Sr₂SH₂ in I4/mmm, no. 139 / SCAN0 / theoretical smallest direct gap 4.731 eV / median energy of the optical transitions 8.433 eV
CrRhPd₆ in P4/mmm, no. 123, -1% biaxial strain parallel to (110) / r2SCAN+rVV10 (remark: doubtful) / density of states within about 0.4 eV of the Fermi level 1.334 states/eV per atom / largest spin moment on one atom 3.411 μB
Y₆NiGe₂ in P-62m, no. 189 / DFT-HSE06 / density of states within about 0.2 eV of the Fermi level 1.020 states/eV per atom
Sr₂Ti₂O₅ in Pmmm, no. 47 / optPBE-vdW (remark: doubtful: it includes the strain energy of another functional's geometry) / formation energy -3.18 eV/atom
Ti3Co2Cu2Al in Pmm2 / DFT-PBEsol / magnetic moment 0.08 μB/atom
HBr phase III, -2.4% biaxial strain parallel to (001) / rev-vdW-DF2 / hole mass (harmonic mean over directions) 1.094 m_e / energy relative to the unstrained cell 1.180 meV/atom / mean in-plane stress, positive in tension -0.303 GPa
Ta₈NbV₅ in Pm, no. 6, uniaxially strained by -1% along [100] / DFT-PBEsol / volume 16.0 Å³/atom
NiAs-type TiS / DFT-r2SCAN / elastic constant C13 104.4 GPa / elastic constant C33 306.0 GPa / elastic constant C44 165.2 GPa / Poisson's ratio (Hill average) 0.241 / longitudinal speed of sound in a polycrystal 7.708 km/s / transverse speed of sound in a polycrystal 4.503 km/s
CoPtCu₃Al₃ in P4mm, no. 99 / PBEsol+DMFT / largest lasting moment of a d shell in the paramagnet 0.320 μB / largest instantaneous moment of a d shell 1.328 μB / mass enhancement of the quasiparticles 1.361
ZrGeO₄ in I4₁/a, no. 88, -1% biaxial strain parallel to (001) / HSEsol / theoretical band gap 5.78 eV
TiPd₂ in I4/mmm, no. 139, uniaxially strained by +3% along [100] / MACE-MPA-0 (machine-learned potential) / energy relative to the unstrained cell -0.330 meV/atom / uniaxial stress, positive in tension -0.185 GPa
CaCu2Sn2 in Cmcm / DFT-PBEsol / volume 20.9 Å³/atom
C₁₈H₁₉Br₂FeN₆O₃S₂ in Cc, no. 9 / DFT (LDA) / magnetic moment 0.10 μB/atom
FeCoIn in P3m1, no. 156 / DFT-PBEsol / magnetic moment 1.07 μB/atom
delta-VPO₅, uniaxially strained by +1% along [001] / r2SCAN+D3(BJ) / hole mass (harmonic mean over directions) 4.638 m_e
W₅Sn in Cmmm, no. 65 / DFT-r2SCAN / volume 16.6 Å³/atom
CrCo in Pm-3m, no. 221, same cell size and shape as CrAl / DFT-r2SCAN / density of states within about 0.4 eV of the Fermi level 1.142 states/eV per atom / spin polarisation near the Fermi level -32.80 % / shear modulus (Hill average) 49.74 GPa / Young's modulus (Hill average) 96.29 GPa / largest spin moment on one atom 3.444 μB / Poisson's ratio (Hill average) -0.032
AuAl in Cmcm / DFT (LDA) / density of states within about 0.2 eV of the Fermi level 0.261 states/eV per atom / mean Fermi velocity 11.09 10⁵ m/s
UOsGa₅ in P4/mmm, no. 123 / HSE12 / magnetic moment 0.00 μB/atom
ordered Cd₀.₅Zn₀.₅ in Pm-3m, no. 221 / DFT-PBEsol / density 8.218 g/cm³ / mean distance to the nearest neighbour 2.858 Å / lattice constant a 3.300 Å / mean distance from the Cd site to its 8 nearest neighbours 2.858 Å
TiTa₂Si₂ in P4/mbm, no. 127 / MACE-MPA-0 (machine-learned potential) / shear modulus (Hill average) 124.3 GPa / Young's modulus (Hill average) 309.7 GPa / elastic constant C11 325.2 GPa / elastic constant C12 118.1 GPa / elastic constant C13 151.4 GPa / elastic constant C33 335.2 GPa
C8H6O4 in P-1, at 1 GPa / r2SCAN+D3(BJ) / lattice constant a 6.493 Å / lattice constant b 6.940 Å / lattice constant c 7.920 Å / density 1.761 g/cm³ / mean distance to the nearest neighbour 1.171 Å / shortest distance from C to its first shell of neighbours 1.076 Å
GdRhGa in P-62m, no. 189 / MACE-MPA-0 (machine-learned potential) / lowest optical phonon at the zone centre (negative if imaginary) 75.64 cm⁻¹
Rb₂InBiI₆ in R3, no. 146 / HSE12s / theoretical band gap 1.57 eV
VCr₇ in I4/mmm, no. 139, under 2 GPa pressure / DFT-PBEsol / density of states within about 0.2 eV of the Fermi level 0.596 states/eV per atom
HgMoF₆ in P6₃/mmc, no. 194 / PET-MAD-S 1.6 (machine-learned potential) (remark: doubtful: it includes the strain energy of another functional's geometry) / energy relative to the R-3 structure 2.21 meV/atom
Ge₄OF₆ in R3, no. 146 / r2SCAN+rVV10 / density 3.276 g/cm³ / mean distance to the nearest neighbour 1.901 Å / lattice constant a 7.749 Å / lattice constant c 12.29 Å / mean distance from the O site to its 3 nearest neighbours 1.931 Å
U₂SbN₂ in P-3m1, no. 164 / DFT (LDA) / magnetic moment 0.20 μB/atom
CSe2 in P42/mnm, at 3 GPa, started as P41212 / DD-RSH-CAM / theoretical band gap 2.46 eV
rock-salt ScSb in Fm-3m / DFT (LDA) / density of states within about 0.2 eV of the Fermi level 0.184 states/eV per atom / mean Fermi velocity 7.029 10⁵ m/s / shear modulus (Hill average) 40.70 GPa / Young's modulus (Hill average) 104.0 GPa / elastic constant C11 186.2 GPa / elastic constant C12 24.17 GPa
BaCuCrAs₂ in I-4m2, no. 119, all spins aligned parallel / DFT-PBEsol / magnetic moment 0.59 μB/atom
Zr₃S₄Se₂, 2D sheet / DFT-r2SCAN / electron affinity 5.23 eV